Simulation summary

At the GAM level, the (100) surface of PtCu3 (I4/mmm, no. 139) (5.6 Å thin film) (remark: doubtful: it includes the strain energy of another functional's geometry) shows a surface energy per unit area of 1.53 J m-2.
At the DFT (PBEsol) level, SrRhAs (P2_13, no. 198) (remark: without LO-TO splitting) shows a highest optical phonon frequency at Γ of 286 1/cm.
At the hybrid DFT (HSE06) level, the (010) surface of LuYO4 (Cm, no. 8) (5.4 Å thin film) shows a theoretical minimum vertical band gap of 3.425 eV.
According to DFT (r2SCAN), O substituting for N in Zr3TiN (R-3m) (1 in 7) has an a of 6.354 angstrom, a lattice constant c of 7.785 angstrom, a mean dopant-site bond length (CN = 6) of 2.264 angstrom and a change in average atomic volume of -0.169 %.
According to DFT (PBEsol), HfVO4 (P21/c) has a softest optical mode frequency at q = 0 (negative if unstable) of -55.82 1/cm.
At the EAM (force field) level, the (0001) surface of Ag3Al4 (R-3m) (15.2 Å film) shows a surface energy per unit area of 0.81 J m-2.
At the hybrid DFT (HSE06) level, the (110) surface of RhZnSb (F-43m, no. 216) (12.8 Å thin film) shows a DOS within ~0.2 eV of EF of 0.416 states/eV per atom.
According to DFT (PBEsol), WRhPt3Ni (Cmcm) has a Debye temperature (elastic) of 325.3 K.
At the r2SCAN+D3(BJ)-ATM level, a neutral O vacancy (next to 2 Ir and 1 Ti) in TiIrO4 (Pmn21) (48-atom cell, from the pure elements) shows a defect formation enthalpy ΔHf of 3.66 eV.
According to DFT (PBEsol), the (10-10) surface of CeCuAl (P-62m, no. 189) (5.9 Å thin film) has an average nearest-neighbor distance of 2.652 angstrom, a distance between the top and bottom atomic planes of the slab of 4.853 angstrom and a minimum atomic pair distance r_min of 2.561 angstrom.
According to MACE-MPA-0 (machine-learned potential), LaYLu2O6 (Pmn2_1, no. 31) has a shear sound speed (polycrystalline) of 2.969 km/s and a Debye temperature (elastic) of 408.0 K.
At the DFT-LDA level, WPd4Au (Pmmm, no. 47) shows a DOS within ~0.2 eV of EF of 0.547 states/eV per atom.
According to PET-OMat-S (machine-learned potential), neutral Mo on the Ni site (MoNi) (site 2 of 2) in MoPtNi2 (Pnma, no. 62) (32-atom supercell, elemental reference states) has a defect formation enthalpy ΔHf of 0.60 eV.
According to DFT (r2SCAN), CaPd4In2 (P4_2/mnm, no. 136) has an enthalpy of formation of -0.57 eV/atom.
According to HSE06+D3, an ultrathin sheet of SbSeCl (R-3m, no. 166) (2-layer slab) has a cleavage energy of 0.20 J m-2.
At the DFT (PBEsol) level, DyWB4 (Pbam) shows an a of 5.983 angstrom, a b lattice parameter of 11.59 angstrom, a lattice constant c of 3.563 angstrom, a theoretical density of 10.48 g/cm3, an average nearest-neighbor distance of 2.010 angstrom and a minimum atomic pair distance r_min of 1.759 angstrom.
At the DFT (PBEsol) level, AuCu2Sn3 (R-3, no. 148) shows a compression modulus of 93 GPa.
According to DFT (PBEsol), Ti5SiCN3 (Imm2, no. 44) (remark: doubtful: the cell and its end members may not have kept one structure) has a mixing energy relative to Ti5C2N3 and Ti5Si2N3 in the Immm structure of 184.4 meV per atom.
According to DFT (r2SCAN), a neutral Si vacancy (site 6 of 8) in PbSi2 (P3m1) (36-atom cell) has a DOS within ~0.4 eV of EF of 0.216 states/eV per atom.
According to r2SCAN+rVV10, Pd2CoCuIn8 (I4/mmm, no. 139) has a volume per atom of 20.6 Å³ per atom.
At the DFT (PBEsol) level, a film with its surfaces parallel to the (110) planes of AgBr (≈14-Å-thick layer) shows an a of 4.011 angstrom, a b lattice parameter of 5.672 angstrom, an average nearest-neighbor distance of 2.778 angstrom and a thickness t measured between outermost atomic centres of 12.19 angstrom.
According to DSH, a neutral N-site vacancy (VN) in alpha-Y2NCl3 (24-atom simulation cell) has a theoretical widest DOS gap near the Fermi level EF of 2.357 eV, a theoretical highest occupied to lowest unoccupied eigenvalue gap of 1.435 eV, a total magnetic moment per cell of 1 μ_B and a maximum atom-resolved spin moment of 0.094 μ_B.
According to hybrid DFT (HSE06), NiSn4Sb5 (Fmmm, no. 69) has a volume per atom of 26.5 Å³ per atom.
At the hybrid DFT (HSE06) level, LiCN (Pnma, no. 62) shows a theoretical bandgap of 7.22 eV.